Calculated properties

monoclinic Si3CO8 (space group C2, #5) by PBE (remark: doubtful: it includes the strain energy of another functional's geometry) => mixing enthalpy with respect to P41212 SiO2 and P41212 CO2 37.60 meV/atom